{"formula": "the reaction CH3OH* → CH3* + OH* on Al-terminated θ-CuAl2(001)", "xc": "harmonic transition-state theory on r²SCAN+rVV10//rev-vdW-DF2", "remark": "the same calculation in rev-vdW-DF2 missed its lab check on barriers", "log₁₀ of the forward rate constant kf (s⁻¹) at 200 °C": 3.2, "log₁₀ of the forward rate constant kf (s⁻¹) at 300 °C": 5.2, "log₁₀ of the forward rate constant kf (s⁻¹) at 400 °C": 6.7, "300 °C reverse rate constant per site at unit coverages, log10(k/s⁻¹)": -12.4, "log10 of the reaction probability per incident gas molecule at 300 °C": -3.5}
{"formula": "dissociation of adsorbed AlCl2 into adsorbed AlCl and Cl on Ir(111)", "xc": "harmonic transition-state theory on r²SCAN+rVV10//rev-vdW-DF2", "remark": "the same calculation in rev-vdW-DF2 missed its lab check on barriers", "log₁₀ of the forward rate constant kf (s⁻¹) at 200 °C": 8.8, "log₁₀ of the forward rate constant kf (s⁻¹) at 300 °C": 9.5, "log₁₀ of the forward rate constant kf (s⁻¹) at 400 °C": 10.0, "300 °C reverse rate constant per site at unit coverages, log10(k/s⁻¹)": 9.5}
{"formula": "the reaction Si(CH3)2(N(C(CH3)(NCH3))(CH3))* → Me-amd* + Si(CH3)2* on Ru(0001)", "case": "Me-amd: N,N'-dimethylacetamidinate", "xc": "harmonic transition-state theory on optB88-vdW//rev-vdW-DF2", "remark": "the same calculation in rev-vdW-DF2 missed its lab check on barriers", "log₁₀ of the forward rate constant kf (s⁻¹) at 200 °C": 10.1, "log₁₀ of the forward rate constant kf (s⁻¹) at 300 °C": 10.8, "log₁₀ of the forward rate constant kf (s⁻¹) at 400 °C": 11.3, "300 °C reverse rate constant per site at unit coverages, log10(k/s⁻¹)": 7.3}
{"formula": "CHNH2(a) → CHNH(a) + H(a) on the Si-terminated (112) face of the tetragonal polymorph of WSi2", "xc": "harmonic transition-state theory on optB88-vdW//rev-vdW-DF2", "remark": "the same calculation in rev-vdW-DF2 missed its lab check on barriers; the surface itself rearranges", "log₁₀ of the forward rate constant kf (s⁻¹) at 200 °C": 5.7, "log₁₀ of the forward rate constant kf (s⁻¹) at 300 °C": 7.1, "log₁₀ of the forward rate constant kf (s⁻¹) at 400 °C": 8.1}
{"formula": "bond-breaking step (CH3)3CN* → CH3C(CH2)(CH3)N* + H* on chlorine-precovered molybdenum (110), 7.1 Cl nm⁻²", "case": "1.12 nm² surface supercell", "xc": "harmonic transition-state theory on rev-vdW-DF2", "remark": "this method missed its lab check on clean surfaces' barriers; the layer rearranges into a higher form than its reference, and a lower one may exist", "log₁₀ of the forward rate constant kf (s⁻¹) at 200 °C": 3.6, "log₁₀ of the forward rate constant kf (s⁻¹) at 300 °C": 5.2, "log₁₀ of the forward rate constant kf (s⁻¹) at 400 °C": 6.3, "300 °C reverse rate constant per site at unit coverages, log10(k/s⁻¹)": 9.3}
{"formula": "H atom transfer from adsorbed CH3CH2CH2 to the Si-terminated C54-TiSi2(111) surface, leaving CH3CH2CH*", "xc": "harmonic transition-state theory on RPBE//rev-vdW-DF2", "log₁₀ of the forward rate constant kf (s⁻¹) at 200 °C": 4.0, "log₁₀ of the forward rate constant kf (s⁻¹) at 300 °C": 5.6, "log₁₀ of the forward rate constant kf (s⁻¹) at 400 °C": 6.7, "300 °C reverse rate constant per site at unit coverages, log10(k/s⁻¹)": 9.7}
{"formula": "the reaction cyclo[CH(CH2CH3)CH2CH2CH2CH2]* → cyclo[C(CH2CH3)CH2CH2CH2CH2]* + H* on Rh(211)", "xc": "harmonic transition-state theory on r²SCAN+rVV10//rev-vdW-DF2", "remark": "the same calculation in rev-vdW-DF2 missed its lab check on barriers; the slab's lower magnetic state isn't used", "log₁₀ of the forward rate constant kf (s⁻¹) at 200 °C": 9.2, "log₁₀ of the forward rate constant kf (s⁻¹) at 300 °C": 9.7, "log₁₀ of the forward rate constant kf (s⁻¹) at 400 °C": 10.1, "300 °C reverse rate constant per site at unit coverages, log10(k/s⁻¹)": 5.4, "log10 of the reaction probability per incident gas molecule at 300 °C": 0.0}
{"formula": "the reaction Ni(iPr-amd)* + H* → Ni* + HiPr-amd* on Ni/Si-terminated NiSi(111)", "case": "HiPr-amd: N,N'-diisopropylacetamidine, iPr-amd: N,N'-diisopropylacetamidinate", "xc": "harmonic transition-state theory on r²SCAN+rVV10//rev-vdW-DF2", "remark": "the same calculation in rev-vdW-DF2 missed its lab check on barriers; no saddle was found on the path", "log10 of the forward rate constant in s⁻¹ at 200 °C, per site at unit coverages": -8.7, "log10 of the forward rate constant in s⁻¹ at 300 °C, per site at unit coverages": -4.6, "log10 of the forward rate constant in s⁻¹ at 400 °C, per site at unit coverages": -1.8, "300 °C reverse rate constant per site at unit coverages, log10(k/s⁻¹)": 0.0}
{"formula": "the reaction NH2* → NH* + H* on Cu(111)", "xc": "harmonic transition-state theory on rev-vdW-DF2", "remark": "this method missed its lab check on barriers", "log₁₀ of the forward rate constant kf (s⁻¹) at 200 °C": -0.4, "log₁₀ of the forward rate constant kf (s⁻¹) at 300 °C": 2.0, "log₁₀ of the forward rate constant kf (s⁻¹) at 400 °C": 3.6, "300 °C reverse rate constant per site at unit coverages, log10(k/s⁻¹)": 4.8}
{"formula": "reaction Al(iPr-amd)I2* → Al(iPr-amd)I* + I* on Al/Co-terminated CoAl(110)", "case": "iPr-amd: N,N'-diisopropylacetamidinate", "xc": "harmonic transition-state theory on r²SCAN+rVV10//rev-vdW-DF2", "remark": "the same calculation in rev-vdW-DF2 missed its lab check on barriers; an adsorbate has partly split; the program warned about an electronic state; the slab's lower magnetic state isn't used", "log₁₀ of the forward rate constant kf (s⁻¹) at 200 °C": 9.6, "log₁₀ of the forward rate constant kf (s⁻¹) at 300 °C": 10.1, "log₁₀ of the forward rate constant kf (s⁻¹) at 400 °C": 10.5}
{"formula": "surface reaction Al(N(CH3)2)F2(ads) → AlF2(ads) + N(CH3)2(ads) on RhAl(110), Al/Rh-terminated", "xc": "harmonic transition-state theory on RPBE//rev-vdW-DF2", "log₁₀ of the forward rate constant kf (s⁻¹) at 200 °C": 4.3, "log₁₀ of the forward rate constant kf (s⁻¹) at 300 °C": 5.8, "log₁₀ of the forward rate constant kf (s⁻¹) at 400 °C": 6.9, "300 °C reverse rate constant per site at unit coverages, log10(k/s⁻¹)": 9.2, "log10 of the reaction probability per incident gas molecule at 300 °C": -2.1}
{"formula": "reaction HfCl* + H* → Hf* + HCl* on Si-terminated HfSi(210) (axes b < c < a)", "xc": "harmonic transition-state theory on r²SCAN+rVV10//rev-vdW-DF2", "remark": "the same calculation in rev-vdW-DF2 missed its lab check on barriers; freeing the products takes more than this barrier; no saddle, and the path may rise further; a reactant or product has no intact minimum", "log10 of the forward rate constant in s⁻¹ at 200 °C, per site at unit coverages": -15.7, "log10 of the forward rate constant in s⁻¹ at 300 °C, per site at unit coverages": -10.4, "log10 of the forward rate constant in s⁻¹ at 400 °C, per site at unit coverages": -6.7}